Simulation summary

Y2PdAuAl4 (Amm2) was studied in r²SCAN, where its a equals 6.830 Å, its lattice parameter b equals 4.363 Å and its c equals 10.26 Å.
Within r²SCAN, Au on the Pt site (AuPt) in BaTiPt (P4/nmm) (substitution level 1/8) is found to have an average DOS within approximately ±0.4 eV of the Fermi level of 1.080 states/eV per atom.
Neutral antisite Mo on the Co sublattice (MoCo) (site 3 of 4) in TaNb2MoCo12 (I4mm) (32-atom supercell) was studied in LDA, where its average DOS within approximately ±0.4 eV of the Fermi level equals 1.021 states/eV per atom.
Within GGA-PBEsol, Ca on the Cu site (CaCu) in stannite copper cadmium tin sulfide (substitution level 1/8) is found to have a calculated maximum bandgap in the neighbourhood of the Fermi energy of 0.435 eV and a calculated E_LUMO − E_HOMO of 0.000 eV. As measured, undoped Cu2CdSnS4 (tetragonal, I-42m) has a band gap of 1.39 eV.
Within PET-OMat-S (machine-learned potential), Co on the Pd site (CoPd) in La3Pd2Ni7 (C2/m) (substitution level 1/6) is found to have a substitution energy of 1.2 eV.
Within r2SCAN+rVV10, Na on the Zn site (NaZn) in chalcopyrite zinc tin arsenide (substitution level 1/8) (remark: doubtful) is found to have a net spin magnetic moment per cell of 0.185 μB and a largest single-site spin moment (m_max) of 0.021 μB.
Fe4Co6AlGa (C2/m) was studied in r²SCAN, where its average distance between Al and its 8 nearest neighbours equals 2.480 Å and its average distance between Ga and its 8 nearest neighbours equals 2.482 Å.
Na on the Li site (NaLi) in Li2SrSnSe4 (I-42m) (substitution level 1/8) was studied in r2SCAN+SOC (remark: doubtful: it includes the strain energy of another functional's geometry), where its substitution energy equals 0.3 eV.
Within HSE, Si on the P site (SiP) in Rb4CdP2 (R-3m) (substitution level 1/8) is found to have a net spin magnetic moment per cell of 1 μB and a largest single-site spin moment (m_max) of 0.192 μB.
Na on the Si site (NaSi) (site 6 of 7) in 21R-silicon carbide (3.57% Na doping) was studied in LDA, where its net spin magnetic moment per cell equals 1 μB and its largest single-site spin moment (m_max) equals 0.417 μB.
Within PET-OMat-S (machine-learned potential), Cu3AuAg2Zn8 (Pm) is found to have a heat of formation of -0.1 eV atom⁻¹.
In4Sb3P (P-43m) was studied in GGA-PBEsol, where its atomic volume equals 32 Å³/atom.
A neutral O vacancy (VO) in BaIrGaO6 (P312) (27 atoms per supercell, pure elements as reference) was studied in SevenNet-0 (machine-learned potential), where its E_form equals 0.3 eV.
Within r²SCAN, LaPd4Ge2 (P42/mnm) is found to have an average DOS within approximately ±0.4 eV of the Fermi level of 0.519 states/eV per atom.
A sheet of AsP (R-3m) (number of layers: 1) was studied in HSE06+D3(BJ) (remark: doubtful), where its IP equals 6.1 eV.
The (100) surface of Ba3GeO (Pnma) (7.5 Å film) was studied in HSE, where its electron affinity equals 1.6 eV.
Within r2SCAN+D3(BJ), a neutral S vacancy (VS) in Pt2SSe3 (P3m1) (24-atom supercell) is found to have an avg. 1NN radial relaxation around the defect (+ outward, − inward) of 0.084 Å and a displacement d_max of the most displaced host atom of 0.187 Å.
Rh4Co(110) surface (I4/m) (d_slab = 12.5 Å) was studied in EV93, where its average DOS within approximately ±0.2 eV of the Fermi level equals 1.658 states/eV per atom, its spin polarization near the Fermi level equals -9.03 % and its largest single-site spin moment (m_max) equals 2.003 μB.
niobium(III) oxide(001) surface (C2/c) (d_slab = 9.2 Å) was studied in GGA-PBEsol, where its E_surf equals 2.0 J m⁻².
A neutral C interstitial (C_{i}) in ZrCd3 (Pm-3m) (supercell size: 32 atoms, chemical potential limit: Cd-rich) was studied in GGA-PBEsol, where its E_form equals 0.5 eV.
CsRhSe2(11-20) surface (P-3m1) (d_slab = 11.6 Å) was studied in GGA-PBEsol, where its E_surf equals 0.5 J m⁻².
Within PET-OMat-S (machine-learned potential), a neutral Ba vacancy (VBa) in BaPt3Ni2 (P6/mmm) (36 atoms per supercell, pure elements as reference) is found to have an E_form of 4.0 eV.
Al on the Ge site (AlGe) in K4Au7Ge2 (R-3m) (substitution level 1/4) was studied in r2SCAN+SOC, where its average DOS within approximately ±0.4 eV of the Fermi level equals 0.233 states/eV per atom.
Within mBEEF, HfTiTaPd(110) surface (P4mm) (d_slab = 11.4 Å) is found to have a work function Φ of 4.1 eV.